{"compound": "BaSiS3", "space_group": "C2/c", "method": "r2SCAN+rVV10", "mean on site force constant (Ba) [N/m]": 64, "mean on site force constant (Si) [N/m]": 311, "mean on site force constant (S) [N/m]": 142}